* O vacancy near the o-Hf$_{0.5}$Zr$_{0.5}$O$_{2}$(100)/a-SiO$_{2}$ interface, d = 5.7 Å from interface 2 into the orthorhombic Hf$_{0.5}$Zr$_{0.5}$O$_{2}$ layer, nearest neighbours 2 Hf, 1 Zr: HISS (remark: one site in one model; a metastable level in HSE06; the same calculation in HSE06 missed its lab check) E$_{t}$ − E$_{V}$ (0/-1, o-Hf$_{0.5}$Zr$_{0.5}$O$_{2}$) 5.82 eV, E$_{t}$ − E$_{V}$ (-1/-2, o-Hf$_{0.5}$Zr$_{0.5}$O$_{2}$) 5.73 eV